Relaxed structures from a DFT study of these cases:
- an O vacancy with 2 N in place of 2 O beside it near the interface of amorphous ZrO2 on amorphous Al2O3
- an O vacancy near the interface of amorphous ZrO2 on amorphous Al2O3

They can include metastable forms and reference structures, such as a clean host or a free molecule. Learned potentials proposed many of the starting structures, and made any amorphous part.

A periodic cell (Al52N2O155Zr40, charge +2), relaxed in r2SCAN:
249
Lattice="11 0 0 0 11 0 0 0 23.5601" pbc="T T T"
O 0.697 4.481 0.123
Zr 10.984 6.508 0.187
Zr 1.109 9.438 0.298
Zr 4.591 2.2 0.437
O 2.31 0.11 0.516
O 9.591 3.049 0.548
O 3.8 5.345 0.531
O 6.933 7.201 0.455
Zr 8.092 1.753 0.852
O 9.865 8.126 1.027
Zr 7.911 8.845 1.084
Zr 4.42 9.965 1.089
O 1.373 7.609 1.427
O 8.512 10.876 1.399
O 7.39 4.951 1.545
O 4.297 7.69 1.474
O 0.857 1.915 1.63
O 6.218 9.762 1.83
Zr 5.385 5.748 1.909
O 4.277 0.987 1.999
O 10.184 5.704 2.046
O 4.934 3.604 2.087
Zr 0.025 3.774 2.166
O 0.585 9.941 2.249
O 6.901 1.546 2.619
Zr 2.011 0.553 2.723
O 3.19 9.758 2.744
Zr 10.663 8.169 2.928
O 1.67 4.31 3.062
O 8.488 8.96 3.133
Zr 8.322 5.34 3.323
O 6.721 6.753 3.305
Zr 2.986 7.808 3.309
O 3.998 6.02 3.459
Zr 7.436 10.726 3.501
Zr 5.166 2.296 3.585
O 9.526 3.608 3.604
O 1.189 7.148 3.958
O 9.081 0.81 4.127
O 3.249 1.529 4.101
O 6.924 3.876 4.175
O 9.45 6.925 4.231
O 0.922 0.72 4.432
O 6.001 9.534 4.459
Zr 2.77 4.784 4.634
Zr 7.592 7.899 4.889
O 10.808 9.039 4.874
Zr 8.397 2.552 4.991
O 4.445 3.651 4.971
O 6.481 1.453 5.234
O 3.431 8.173 5.275
O 7.571 5.904 5.529
Zr 10.334 10.866 5.5
O 1.697 3.303 5.611
O 8.31 9.896 5.582
Zr 10.997 7.163 5.83
Zr 2.272 1.352 5.923
Zr 5.975 4.64 6.038
O 1.711 5.842 6.077
Zr 4.808 9.365 6.112
O 4.116 0.377 6.302
O 10.029 1.939 6.284
O 10.313 5.246 6.29
O 4.274 5.75 6.531
O 6.499 8.242 6.621
O 7.89 3.597 6.684
O 1.212 10.846 6.765
O 9.128 7.566 6.977
Zr 5.745 1.332 7.219
Zr 0.799 4.138 7.232
Zr 8.624 5.498 7.428
O 1.048 8.021 7.395
Zr 2.938 6.885 7.503
Zr 7.849 9.57 7.549
O 5.378 3.282 7.629
O 9.858 10.441 7.599
O 7.691 0.851 7.83
O 1.764 2.357 7.93
O 6.619 5.595 7.894
O 5.839 10.294 7.86
O 3.731 8.738 7.951
Zr 9.508 1.636 8.239
O 10.1 3.761 8.435
Zr 0.686 9.778 8.406
O 1.711 5.406 8.539
O 4.243 1.174 8.963
Zr 5.41 4.769 9.2
O 4.03 6.268 9.357
O 0.039 0.764 9.477
O 8.85 5.852 9.479
O 8.375 9.127 9.538
Zr 4.318 10.063 9.467
O 2.233 10.539 9.572
Zr 2.151 1.669 9.784
O 9.009 2.191 10.118
O 3.712 3.666 10.066
O 5.703 8.566 10.135
O 0.047 8.703 10.112
O 6.513 3.504 10.319
Zr 2.297 5.243 10.494
O 2.261 7.35 10.546
Zr 9.393 7.532 10.476
O 5.833 0.117 10.633
O 1.022 3.614 10.615
Zr 9.682 4.085 10.562
Zr 5.209 1.99 10.727
Zr 4.394 7.324 11.12
Zr 7.17 9.685 11.107
O 5.832 5.764 11.242
O 10.653 6.019 11.273
Zr 10.214 0.825 11.409
O 3.497 1.386 11.431
O 3.614 9.267 11.393
Zr 1.554 8.903 11.71
O 1.2 1.333 11.802
O 8.232 0.358 11.915
Al 6.599 4.322 12.012
O 8.358 4.42 12.069
N 8.176 7.985 12.109
O 10.22 2.736 12.228
O 3.286 5.855 12.251
O 10.902 10.047 12.335
Al 0.931 3.116 12.369
O 5.913 2.682 12.663
N 7.022 8.645 12.909
Al 2.655 1.124 12.959
Al 10.922 6.18 13.012
O 0.831 4.704 13.231
O 1.165 7.441 13.162
O 2.084 10.397 13.446
Al 8.252 1.255 13.457
Al 7.6 6.816 13.495
O 2.229 2.788 13.556
O 6.821 5.057 13.794
O 9.307 6.108 13.81
Al 2.824 6.549 13.849
O 4.164 0.697 13.866
O 9.863 0.705 13.887
Al 8.554 4.459 14.115
O 3.553 8.181 14.074
Al 0.317 10.605 14.097
Al 5.517 1.748 14.154
O 6.876 0.536 14.28
O 8.578 2.737 14.362
Al 3.626 9.999 14.423
Al 6.918 9.748 14.547
O 4.501 5.968 14.628
Al 1.584 3.997 14.845
O 0.86 1.12 15.13
Al 10.249 2.075 15.106
O 6.849 7.226 15.103
O 5.3 9.461 15.118
Al 5.633 4.811 15.228
Al 4.938 7.637 15.184
O 2.029 5.745 15.267
O 5.405 3.019 15.394
O 10.829 3.778 15.441
O 10.778 9.612 15.449
O 8.175 9.346 15.731
O 8.431 4.955 15.948
O 3.044 10.642 15.98
Al 2.217 1.238 16.245
O 2.425 3.097 16.164
Al 8.159 7.592 16.259
O 9.858 7.103 16.44
O 9.573 1.242 16.502
Al 10.163 5.117 16.595
Al 9.325 10.453 16.568
Al 0.014 8.432 16.74
O 4.348 7.535 16.837
O 5.893 4.965 17.037
Al 2.174 6.21 16.999
O 5.198 0.816 17.142
Al 5.478 2.477 17.174
Al 4.264 10.377 17.292
O 1.589 7.892 17.364
Al 7.642 4.596 17.514
O 0.626 5.506 17.505
O 7.199 2.827 17.555
Al 8.461 1.653 17.785
O 7.333 7.295 17.768
O 7.999 10.968 17.836
O 10.291 9.683 17.855
O 2.454 1.476 17.956
Al 2.545 3.328 17.955
O 3.154 5.189 18.047
Al 5.576 7.711 18.049
O 9.552 4.327 18.129
O 5.527 9.458 18.242
O 4.384 3.166 18.466
O 2.927 10.063 18.475
Al 4.869 4.984 18.581
Al 2.089 8.63 18.905
Al 6.939 10.215 18.98
O 1.142 3.548 19.086
Al 0.107 5.041 19.21
O 7.592 5.117 19.244
O 9.092 2.039 19.349
O 5.268 6.59 19.345
Al 2.59 0.504 19.513
Al 7.999 6.942 19.49
Al 10.634 10.371 19.47
O 9.729 6.805 19.672
O 0.776 0.649 19.771
Al 8.782 3.824 19.797
O 7.676 8.831 19.771
O 0.634 8.974 19.863
O 1.096 6.217 20.193
O 3.004 7.91 20.2
O 6.652 0.44 20.289
Al 0.9 2.353 20.38
O 5.277 4.4 20.384
O 2.675 2.033 20.464
Al 3.916 3.22 20.611
Al 10.977 7.532 20.63
O 9.384 10.768 20.618
Al 8.226 1.271 20.749
O 10.259 4.173 20.732
O 3.669 10.652 20.819
Al 2.653 6.298 21.035
O 7.806 3.036 21.081
Al 5.694 6.026 21.122
O 7.239 6.913 21.189
O 2.934 4.529 21.375
Al 3.918 8.894 21.384
Al 5.231 0.273 21.466
Al 7.191 8.645 21.453
O 5.001 2.209 21.62
O 5.614 9.355 21.661
Al 6.336 3.409 21.867
O 4.335 6.921 21.913
O 0.39 2.38 22.105
O 0.053 8.056 22.331
Al 9.437 10.601 22.379
O 8.39 1 22.521
O 6.321 5.023 22.544
Al 10.29 3.812 22.571
O 8.313 9.266 22.642
O 1.976 6.374 22.746
O 9.352 5.459 22.914
Al 2.468 4.524 23.144
O 3.126 8.862 23.073
O 0.009 10.927 23.061
O 5.082 0.308 23.251
O 2.731 2.748 23.433
Al 1.234 1.498 23.459
O 6.525 2.68 23.542
Al 7.674 5.689 23.46
Al 3.467 7.061 23.546

A periodic cell (Al52N2O155Zr40, charge +2), relaxed in r2SCAN:
249
Lattice="11 0 0 0 11 0 0 0 23.5601" pbc="T T T"
O 0.668 4.508 0.123
Zr 10.972 6.554 0.128
Al 3.231 7.134 0.088
Zr 4.598 2.26 0.435
Zr 1.078 9.458 0.371
O 9.585 3.082 0.502
O 7.022 7.261 0.492
O 2.279 0.143 0.588
O 3.674 5.414 0.563
Zr 8.113 1.772 0.841
O 10.051 8.283 1.03
Zr 7.994 8.909 1.085
Zr 4.442 9.992 1.054
O 1.613 7.53 1.275
O 4.321 7.78 1.425
O 8.558 10.917 1.442
O 7.382 4.998 1.585
O 0.813 1.938 1.659
O 6.272 9.815 1.781
Zr 5.295 5.807 1.88
O 4.336 1.076 2.004
O 4.961 3.676 2.015
Zr 10.955 3.804 2.135
O 10.184 5.861 2.09
O 0.75 9.757 2.405
O 6.953 1.623 2.629
O 3.31 9.882 2.732
Zr 2.034 0.594 2.769
Zr 10.588 8.023 3.022
O 1.575 4.308 3.061
O 8.468 8.909 3.142
Zr 2.897 7.945 3.24
Zr 8.222 5.301 3.396
O 3.876 6.163 3.384
O 6.591 6.69 3.391
O 9.437 3.57 3.546
Zr 7.365 10.765 3.465
Zr 5.154 2.405 3.593
O 1.18 7.001 3.946
O 3.244 1.627 4.098
O 9.052 0.672 4.187
O 6.874 3.877 4.222
O 9.355 6.904 4.375
O 0.936 0.725 4.473
O 6.008 9.521 4.459
Zr 2.586 5.013 4.582
O 4.34 3.937 4.71
Zr 7.426 7.907 4.887
Zr 8.316 2.444 4.988
O 10.86 8.929 4.96
O 3.336 8.412 5.15
O 6.483 1.371 5.164
Zr 10.362 10.794 5.549
O 1.756 3.419 5.651
O 7.498 5.898 5.665
O 8.394 9.666 5.707
Zr 2.316 1.425 5.945
Zr 5.75 4.77 5.99
Zr 10.893 7.097 5.954
Zr 4.719 9.47 6.104
O 1.621 5.962 6.23
O 4.126 0.449 6.269
O 9.946 1.839 6.296
O 10.217 5.12 6.279
O 4.165 5.964 6.55
O 7.682 3.362 6.725
O 6.43 8.259 6.659
O 1.288 10.841 6.753
O 4.875 3.278 7.209
Zr 0.76 4.129 7.263
O 9.234 7.313 7.38
Zr 5.776 1.435 7.461
Zr 8.467 5.167 7.469
Zr 7.781 9.559 7.616
O 9.921 10.362 7.649
O 0.723 7.956 7.744
Zr 2.854 6.925 7.764
O 7.749 0.68 7.852
O 1.62 2.324 7.919
O 3.507 8.865 7.936
O 5.768 10.335 7.863
O 6.462 5.311 7.992
Zr 9.52 1.541 8.281
O 10.015 3.652 8.393
Zr 0.85 9.958 8.471
O 1.47 5.493 8.629
O 4.045 1.085 8.858
Zr 5.112 4.271 9.045
O 6.198 2.495 9.274
Zr 10.024 7.41 9.327
O 4.068 6.117 9.407
O 0.016 0.734 9.528
O 8.849 5.673 9.45
Zr 4.312 10.141 9.493
O 8.458 8.815 9.568
Zr 2.301 1.852 9.802
O 3.252 3.718 9.852
O 5.707 8.576 9.898
O 2.253 10.536 9.883
O 0.098 8.893 10.142
O 8.963 2.176 10.178
O 2.313 7.492 10.294
Zr 9.726 4.046 10.536
O 0.862 3.694 10.598
Zr 2.133 5.403 10.572
O 5.89 10.978 10.698
O 10.813 6.159 10.99
Zr 4.502 7.388 11.043
O 5.734 4.31 11.073
Zr 7.223 9.481 11.063
Zr 5.714 1.936 11.18
Zr 10.201 0.844 11.491
O 3.791 1.656 11.461
O 3.759 9.191 11.493
Zr 1.608 9.048 11.617
O 1.351 1.448 11.74
O 8.254 0.172 11.895
O 8.428 4.534 12.066
Al 6.805 5.16 12.077
O 3.377 6.007 12.196
N 6.444 7.187 12.226
O 10.241 2.75 12.296
Al 0.948 3.166 12.341
O 10.963 10.113 12.35
Al 10.903 6.319 12.775
Al 2.807 1.253 12.909
N 7.201 8.562 12.91
O 6.49 2.055 13.006
O 1.212 7.502 13.009
O 0.858 4.846 13.065
O 2.128 10.499 13.362
Al 8.08 1.238 13.481
O 2.261 2.905 13.539
O 9.305 6.289 13.676
Al 7.592 6.915 13.711
O 9.817 0.742 13.835
Al 2.793 6.627 13.79
O 4.242 0.657 13.871
O 6.904 5.098 13.916
Al 8.653 4.482 14.102
Al 0.341 10.693 14.071
O 3.483 8.223 14.216
O 8.594 2.767 14.434
Al 3.552 10.029 14.402
O 7.06 0.248 14.572
Al 5.633 1.398 14.647
O 4.506 5.986 14.654
Al 1.588 4.084 14.81
Al 6.891 9.494 14.759
Al 10.216 2.121 15.034
O 0.851 1.216 15.059
Al 5.62 4.8 15.22
O 2.038 5.811 15.23
O 6.789 7.415 15.222
O 10.795 3.905 15.31
Al 4.821 7.628 15.299
O 5.417 3.057 15.358
O 5.197 9.479 15.367
O 10.841 9.67 15.415
O 8.28 9.232 15.842
O 2.965 10.706 15.933
O 8.482 5.184 15.951
Al 2.186 1.306 16.211
O 2.369 3.163 16.159
Al 8.249 7.503 16.367
O 9.655 1.272 16.494
O 9.982 7.126 16.47
Al 9.363 10.48 16.535
O 5.251 0.92 16.616
Al 10.25 5.205 16.583
Al 0.092 8.499 16.71
O 5.939 4.96 17.031
Al 2.275 6.244 16.993
O 4.306 7.461 16.965
Al 5.534 2.57 17.122
Al 4.38 10.389 17.052
O 1.646 7.921 17.337
O 7.268 2.853 17.495
Al 7.708 4.636 17.499
O 0.734 5.481 17.489
O 8.037 0.015 17.826
Al 8.537 1.689 17.762
O 7.348 7.272 17.831
O 10.351 9.734 17.825
O 2.554 1.511 17.911
Al 2.591 3.36 17.942
O 9.601 4.363 18.089
O 3.223 5.17 18.053
Al 5.601 7.768 18.108
O 5.626 9.547 18.135
O 3.086 10.091 18.378
O 4.477 3.152 18.457
Al 4.945 5.008 18.601
Al 2.2 8.683 18.846
Al 7.018 10.229 18.986
O 1.188 3.53 19.094
Al 0.184 5.029 19.188
O 7.627 5.111 19.241
O 9.113 2.086 19.346
Al 2.691 0.504 19.447
O 5.312 6.621 19.391
Al 10.709 10.39 19.437
Al 7.998 6.934 19.546
O 0.868 0.651 19.725
O 9.73 6.876 19.677
Al 8.825 3.858 19.797
O 7.645 8.827 19.811
O 0.726 9.003 19.81
O 1.144 6.25 20.113
O 3.068 7.933 20.157
O 6.682 0.461 20.276
O 2.761 2.026 20.431
Al 0.997 2.324 20.38
O 5.321 4.434 20.405
Al 3.967 3.24 20.614
Al 0.034 7.568 20.571
O 9.439 10.796 20.571
Al 8.255 1.306 20.744
O 10.287 4.254 20.72
O 3.721 10.647 20.779
Al 2.682 6.321 21.001
O 7.866 3.082 21.115
Al 5.656 6.066 21.197
O 7.236 6.906 21.244
O 2.963 4.537 21.355
Al 3.924 8.891 21.411
Al 5.253 0.291 21.462
Al 7.193 8.644 21.504
O 5.055 2.236 21.607
O 5.624 9.369 21.73
Al 6.376 3.445 21.882
O 4.28 6.956 21.96
O 0.414 2.399 22.079
O 0.037 8.086 22.28
Al 9.485 10.61 22.327
O 8.414 0.989 22.505
Al 10.297 3.841 22.535
O 6.28 5.048 22.62
O 1.896 6.355 22.64
O 8.368 9.282 22.631
O 9.342 5.488 22.927
O 3.051 8.927 23.049
Al 2.435 4.547 23.116
O 0.015 10.959 23.084
O 5.057 0.361 23.236
O 2.715 2.772 23.43
Al 1.224 1.526 23.488
O 6.558 2.689 23.537
Al 7.671 5.715 23.501

A periodic cell (Al52N2O155Zr40, charge +3, net moment 1 μB), relaxed in r2SCAN:
249
Lattice="11 0 0 0 11 0 0 0 23.5601" pbc="T T T"
O 0.685 4.507 0.126
Zr 10.995 6.55 0.137
Al 3.278 7.125 0.073
Zr 4.601 2.269 0.426
Zr 1.093 9.456 0.354
O 9.603 3.079 0.508
O 7.025 7.246 0.524
O 2.299 0.135 0.578
O 3.708 5.402 0.556
Zr 8.119 1.78 0.828
O 10.05 8.275 1.03
Zr 4.447 9.988 1.036
Zr 8.004 8.903 1.069
O 1.602 7.542 1.315
O 4.338 7.768 1.426
O 8.548 10.919 1.449
O 7.421 4.984 1.577
O 0.842 1.923 1.658
O 6.271 9.805 1.783
Zr 5.337 5.791 1.862
O 4.306 1.092 2.005
O 4.986 3.671 2.02
Zr 10.988 3.783 2.128
O 10.201 5.844 2.106
O 0.747 9.8 2.388
O 6.964 1.62 2.639
O 3.321 9.855 2.722
Zr 2.053 0.564 2.763
O 1.62 4.281 3.047
Zr 10.622 8.039 3.008
O 8.48 8.909 3.134
Zr 2.945 7.92 3.242
Zr 8.282 5.302 3.367
O 3.92 6.142 3.38
O 6.633 6.665 3.409
Zr 7.384 10.75 3.436
O 9.471 3.557 3.548
Zr 5.178 2.378 3.585
O 1.213 7.019 3.968
O 9.045 0.672 4.198
O 3.349 1.458 4.2
O 6.917 3.885 4.231
O 0.93 0.771 4.45
O 9.387 6.921 4.379
O 6.045 9.516 4.487
Zr 2.641 4.975 4.565
O 4.364 3.881 4.71
Zr 7.471 7.891 4.878
O 10.887 8.954 4.925
Zr 8.339 2.451 4.982
O 6.473 1.374 5.197
O 3.411 8.387 5.172
Zr 10.38 10.798 5.529
O 1.76 3.395 5.642
O 7.536 5.915 5.723
O 8.445 9.641 5.719
Zr 2.274 1.433 5.948
Zr 10.981 7.11 5.932
Zr 5.785 4.754 5.982
Zr 4.804 9.394 6.144
O 1.643 5.889 6.187
O 9.98 1.879 6.281
O 10.205 5.158 6.285
O 4.109 0.439 6.438
O 4.184 5.934 6.476
O 7.685 3.347 6.742
O 6.497 8.244 6.685
O 1.277 10.85 6.731
O 4.896 3.253 7.192
Zr 0.729 4.144 7.228
Zr 5.869 1.444 7.421
Zr 8.462 5.15 7.499
O 9.382 7.335 7.537
O 1.033 8.054 7.477
Zr 7.843 9.59 7.623
O 9.945 10.371 7.647
Zr 2.87 6.896 7.689
O 7.827 0.703 7.832
O 1.497 2.308 7.921
O 5.852 10.334 7.896
O 6.435 5.26 8.004
O 3.718 8.755 7.982
Zr 9.594 1.578 8.274
O 9.989 3.716 8.411
Zr 0.832 9.898 8.424
O 1.438 5.519 8.593
O 4.032 1.071 8.676
Zr 5.083 4.186 9.034
O 6.142 2.392 9.288
O 4.046 6.056 9.397
O 8.677 5.644 9.523
Zr 9.782 7.39 9.52
Zr 4.321 10.092 9.486
O 0.024 0.741 9.562
O 8.415 8.924 9.67
Zr 2.159 1.829 9.796
O 3.182 3.664 9.756
O 2.263 10.557 9.753
O 5.773 8.542 10.1
O 0.117 8.8 10.063
O 8.963 2.179 10.153
O 2.283 7.446 10.314
Zr 2.115 5.355 10.513
O 0.83 3.689 10.607
Zr 9.645 4.056 10.587
O 5.814 0.003 10.654
O 10.7 6.13 11.038
Zr 4.404 7.341 11.006
O 5.597 4.056 11.099
Zr 7.207 9.676 11.135
Zr 5.673 1.934 11.263
O 3.724 1.573 11.357
O 3.679 9.206 11.411
Zr 10.162 0.892 11.514
Zr 1.564 9.015 11.614
O 1.295 1.458 11.761
O 8.149 0.378 11.92
O 8.311 4.453 12.094
N 6.265 6.736 12.133
Al 6.624 4.877 12.19
O 3.318 5.97 12.194
O 10.207 2.785 12.296
O 10.907 10.117 12.312
Al 0.916 3.193 12.364
Al 10.86 6.319 12.815
Al 2.777 1.254 12.884
O 1.174 7.512 13.01
O 6.436 2.145 13.088
O 0.792 4.844 13.118
N 7.384 8.972 13.094
O 2.103 10.504 13.34
O 2.27 2.93 13.511
Al 7.534 7.134 13.48
Al 8.06 1.37 13.56
O 9.19 6.345 13.603
O 4.24 0.683 13.833
O 9.803 0.79 13.824
Al 2.808 6.628 13.805
O 6.774 4.961 13.977
Al 8.528 4.567 14.141
O 3.522 8.249 14.145
Al 0.314 10.714 14.06
Al 3.547 10.051 14.383
O 8.627 2.851 14.48
O 4.464 6.014 14.642
O 7.082 0.419 14.72
Al 5.575 1.447 14.718
Al 1.585 4.096 14.824
Al 6.937 9.664 14.845
O 0.855 1.238 15.04
Al 10.23 2.162 15.068
O 6.776 7.404 15.092
O 2.019 5.832 15.236
Al 5.534 4.806 15.27
Al 4.867 7.666 15.255
O 5.212 9.532 15.344
O 5.299 3.072 15.44
O 10.831 3.909 15.384
O 10.821 9.693 15.403
O 8.266 9.221 15.913
O 2.961 10.718 15.916
O 8.464 5.262 15.958
Al 2.181 1.317 16.213
O 2.379 3.174 16.158
Al 8.244 7.418 16.259
O 10.01 7.128 16.407
O 9.662 1.281 16.502
Al 10.259 5.221 16.597
Al 9.356 10.486 16.566
O 5.209 0.931 16.664
Al 0.089 8.511 16.692
O 4.347 7.505 16.923
Al 2.253 6.259 16.997
O 5.914 4.982 17.057
Al 4.365 10.379 17.056
Al 5.504 2.575 17.183
O 1.65 7.941 17.329
O 7.25 2.879 17.498
Al 7.69 4.675 17.51
O 0.726 5.505 17.523
O 8.04 0.044 17.835
Al 8.533 1.72 17.756
O 7.37 7.243 17.773
O 10.37 9.741 17.827
O 2.534 1.525 17.915
Al 2.57 3.377 17.946
O 3.222 5.194 18.045
O 9.578 4.378 18.082
Al 5.637 7.775 18.075
O 5.632 9.555 18.124
O 3.078 10.102 18.379
O 4.447 3.17 18.516
Al 4.934 5.042 18.62
Al 2.196 8.691 18.85
Al 7.016 10.242 18.974
O 1.181 3.546 19.105
Al 0.175 5.048 19.211
O 9.11 2.101 19.345
O 7.622 5.125 19.258
Al 2.687 0.513 19.45
O 5.332 6.655 19.384
Al 10.713 10.397 19.437
Al 8.006 6.944 19.521
O 0.866 0.658 19.733
O 9.739 6.88 19.675
Al 8.818 3.868 19.799
O 7.639 8.824 19.778
O 0.729 9.011 19.823
O 1.141 6.255 20.143
O 3.069 7.935 20.157
O 6.685 0.463 20.278
O 2.759 2.026 20.444
Al 0.999 2.331 20.383
O 5.327 4.46 20.415
Al 3.974 3.244 20.585
Al 0.035 7.578 20.579
O 9.436 10.798 20.565
Al 8.256 1.313 20.739
O 10.28 4.261 20.724
O 3.728 10.65 20.78
Al 2.688 6.326 21.006
O 7.865 3.086 21.119
Al 5.679 6.086 21.194
O 7.259 6.921 21.248
O 2.969 4.542 21.349
Al 3.936 8.895 21.4
Al 5.257 0.302 21.461
Al 7.205 8.661 21.478
O 5.057 2.248 21.603
O 5.635 9.376 21.736
Al 6.373 3.461 21.877
O 4.296 6.964 21.959
O 0.417 2.403 22.082
O 0.061 8.089 22.294
Al 9.496 10.616 22.318
O 8.425 0.994 22.505
Al 10.307 3.843 22.534
O 6.293 5.061 22.625
O 8.377 9.284 22.622
O 1.921 6.36 22.662
O 9.366 5.495 22.935
Al 2.452 4.546 23.109
O 3.07 8.92 23.053
O 0.026 10.959 23.081
O 5.072 0.372 23.242
O 2.722 2.772 23.426
Al 1.239 1.522 23.479
O 6.564 2.698 23.536
Al 7.692 5.721 23.49
